Compound & Symmetry & Theory & Result \\
\hline
Zn2Hg5S7 & I-4m2 & PBEsol & elastic constant C44 28.32 GPa; Poisson's ratio (Hill average) 0.364; longitudinal speed of sound in a polycrystal 3.635 km/s; transverse speed of sound in a polycrystal 1.680 km/s; elastic Debye temperature 196.9 K \\
Y2CuAl & P4/mmm & PBEsol & density of states within about 0.2 eV of the Fermi level 0.705 states/eV per atom; mean Fermi velocity 3.257 10⁵ m/s; shear modulus (Hill average) 39.10 GPa; Young's modulus (Hill average) 99.32 GPa; elastic constant C11 108.7 GPa; elastic constant C12 46.66 GPa \\
NaCuC2 & P4/mmm & RPA@r2SCAN & formation energy 0.22 eV/atom \\
Mg3Mo2WRh6 & Cmmm & PBEsol & formation energy -0.31 eV/atom \\